DFT results

Crystal	Symmetry	Method	Mean distance from the Cu site to its 6 nearest neighbours [Å]
Cu1 P2 Se6 V1	C2, No. 5	rev-vdW-DF2	2.649
Al1 Cu1 O12 Sb4	P2/m, No. 10	PBE	2.211
Cu1 O4 Sn1 Zn2	C2/m, No. 12	PBE	2.371